Calculated properties

crystal	space group	theory	result
SrGeO4H2	I-42d	r²SCAN	energy separation between the two highest valence bands 0.00 eV
Ag2FeAlO4	P-3m1	r²SCAN+U	principal EFG component Vzz at the Ag site -17.4 ×10²¹ V/m²; (Vxx − Vyy)/Vzz at the Ag site 0.00; principal EFG component Vzz at the Fe site 2.01 ×10²¹ V/m²; (Vxx − Vyy)/Vzz at the Fe site 0.04; principal EFG component Vzz at the Al site 1.40 ×10²¹ V/m²; (Vxx − Vyy)/Vzz at the Al site 0.02